Computed values

formula; space group; method; remark; D(E) averaged from about 0.2 eV below to about 0.2 eV above E_F [states/eV per atom]
alpha-Ti; P63/mmc; DFT-LDA; doubtful; 1.136